DFT results

According to r2SCAN+D3(BJ), YLuAt<sub>6</sub> (Amm2) has a mean atomic volume of 42.4 A^3/atom.
At the PBEsol level, Nb<sub>6</sub>CN<sub>2</sub> (P-31m) shows a mean atomic volume of 13.4 A^3/atom.